DFT results

Crystal	Space group	Case	Method	Remark	Result
InS2Ta	P-6m2	+2.4% strain along the [0001] axis, no transverse cell relaxation	DFT-PBEsol	-	electrical resistivity at 300 K 36.3 μΩ·cm
AlIrMgZr	F-43m	-	DFT (LDA)	-	static ε_r 36.8
BiLi2O6Ta	R3	+1% isotropic strain within the (0001) plane	BLYP	-	theoretical VBM–CBM gap 1.66 eV
AsRb	Cmcm	in the unit cell of CsAs	DFT-r2SCAN	-	mean density of states in a window of roughly ±0.2 eV centred on E_F 0.408 states/eV per atom
CuSiSr2	R3m	-	MACE-MPA-0 (machine-learned potential)	-	Hill shear modulus 13.73 GPa; aggregate Young's modulus Y (VRH) 35.02 GPa; c11 64.37 GPa; c12 14.30 GPa; c13 13.05 GPa; c33 34.67 GPa
Hf3GeSn2	P3m1	-	DFT-HSE06	-	atomic volume 25.0 Å³/atom
Al3AuRu2	Cmmm	-	LAK	doubtful: it includes the strain energy of another functional's geometry	formation energy from the elements -0.68 eV per atom
LuSiTi	P4/nmm	-	DFT-PBEsol	-	mean density of states in a window of roughly ±0.2 eV centred on E_F 0.904 states/eV per atom; direction-averaged Drude plasma frequency 2.758 eV; Drude plasma frequency for light polarized in the basal plane 3.094 eV; ħω_p,c 1.917 eV; bulk resistivity × MFP, directional mean 17.67 10⁻¹⁶ Ω m²; in-plane ρλ product 14.06 10⁻¹⁶ Ω m²